{"formula": "ordered Cd0.6Hg0.4Te", "sg": "Imm2, orthorhombic", "xc": "BEEF-vdW", "incompressibility [GPa]": 31}
{"formula": "Hf2TiIrO8", "sg": "C2/m, monoclinic", "xc": "MACE-MPA-0 (machine-learned potential)", "incompressibility [GPa]": 216}
{"formula": "Rb2PdH6", "sg": "Fm-3m, cubic", "xc": "PET-MAD-S 1.6 (machine-learned potential)", "incompressibility [GPa]": 14}
{"formula": "YPt3B2", "sg": "P6/mmm, hexagonal", "xc": "MACE-MPA-0 (machine-learned potential)", "incompressibility [GPa]": 215}
{"formula": "ordered W0.25Mo0.75", "sg": "Fm-3m, cubic", "case": "at 5 GPa", "xc": "vdW-DF2", "incompressibility [GPa]": 258}
{"formula": "ordered Sn0.5Ge2.5N4", "sg": "F-43m, cubic", "case": "on the lattice of SnSi5N8", "xc": "r²SCAN", "incompressibility [GPa]": 430}
{"formula": "FeAlGe", "sg": "Pnma, orthorhombic", "xc": "r²SCAN", "incompressibility [GPa]": 149}
{"formula": "Ti6C3N2", "sg": "C2/m, monoclinic", "xc": "SevenNet-l3i5 (machine-learned potential)", "incompressibility [GPa]": 220}
{"formula": "XeBr4", "sg": "I4/m", "case": "at 4 GPa", "xc": "r²SCAN+D3(BJ)", "incompressibility [GPa]": 23}
{"formula": "LiTiRhPb", "sg": "F-43m, cubic", "case": "on the lattice of LiZrRhPb", "xc": "PET-OMat-S (machine-learned potential)", "incompressibility [GPa]": 82}
{"formula": "H4NI", "sg": "P4/nmm", "xc": "LDA", "incompressibility [GPa]": 15, "lab value": "H4NI (8-coordinate, Pm-3m): bulk modulus = 18.8 GPa (8-coordinate polymorph)"}
{"formula": "ordered Ga0.625Al0.375Sb", "sg": "Amm2, orthorhombic", "xc": "PET-OMAD-S (machine-learned potential)", "incompressibility [GPa]": 48}